Simulation summary

DFT (LDA) run on TiCu4 [I4/m], (100) surface, 8.7 Å film (remark: doubtful: it includes the strain energy of another functional's geometry) finished: surface energy = 2.50 J m⁻²